| formula | symmetry | system | theory | remark | substitution energy [eV] |
|---|---|---|---|---|---|
| hexagonal Ti3Se4 | P63/m | Rh-for-Ti substitution, 1/12 substitution | r2SCAN | - | 2.58 |
| mullite-type Bi2Al4O9 | - | Ge-for-Bi substitution, 1/4 substitution | r2SCAN | - | 0.54 |
| cubic Sr4CaB3N6 | Im-3m | C-for-N substitution, 1/12 substitution | r2SCAN | - | 1.21 |
| cubic ScN | - | Ti-for-Sc substitution, 1/16 substitution | SevenNet-l3i5 (machine-learned potential) | - | 0.34 |
| wurtzite CdSe | P63mc | Cu substituting for Cd, 1 in 18 | r2SCAN+D3(BJ)-ATM | doubtful: it includes the strain energy of another functional's geometry | 1.82 |
| Zn5SSe3Te | R3m | Br substituting for S, 1 in 4 | r2SCAN | - | 1.72 |
| TiSi2 | C2/c | Ta substituting for Ti, 1 in 10 | PBEsol | - | 0.78 |
| monoclinic CrPt2Al4 | C2/m | Ge-for-Al substitution (11-fold site), 1/24 substitution | r2SCAN | doubtful: it includes the strain energy of another functional's geometry | 1.44 |
| trigonal ScMn3Ni8 | P3m1 | Mo-for-Mn substitution (next to 3 Mn, 12 Ni and 1 Sc), 1/9 substitution | PBEsol | doubtful | 0.22 |
| tetragonal Ca5Ge3 | I4/mcm | As-for-Ge substitution (9-fold site), 1/12 substitution | TM | doubtful: it includes the strain energy of another functional's geometry | -1.26 |
| monoclinic MgCd4S3Se2 | Cm | Pb-for-Cd substitution (site 4 of 4), 1/16 substitution | r2SCAN | - | 0.94 |
| triclinic As2Te3 | P-1 | P-for-As substitution (3-fold site), 1/20 substitution | rVV10 | - | 0.38 |
| trigonal Ga7AlSe5S3 | P3m1 | In-for-Ga substitution (site 4 of 7), 1/21 substitution | rVV10 | - | 0.22 |
| triclinic In2PSb | P1 | Bi-for-Sb substitution (site 2 of 2), 1/9 substitution | rMS-RPBEl | doubtful: it includes the strain energy of another functional's geometry | 0.31 |
| Ca3WN3 | P63/m | O substituting for N, 1 in 12 | r2SCAN+rVV10 | doubtful: it includes the strain energy of another functional's geometry | -2.02 |
| hexagonal Ta3AlC2 | P63/mmc | Pt-for-Al substitution, 1/8 substitution | PET-OMat-S (machine-learned potential) | - | -0.31 |